crystal & case & functional & remark & Bader charge of Ge (ground state) [e] & Bader charge of Ge (with the core hole, counting its charge) [e] \\
\hline
bare Ge(100) in the p(2×2) buckled-dimer reconstruction & surface Ge atom (bonded to 3 Ge, and to F of the adsorbate; 0.4 Å below the adsorbate-free surface's top heavy atom) beside reacted XeF2 (split into Xe (with no bond to the surface) and 2 × F (on Ge)), surface concentration Γ = 0.78 nm⁻² & r²SCAN on r²SCAN+rVV10 geometries & other products may be lower & 0.62 & 0.43 \\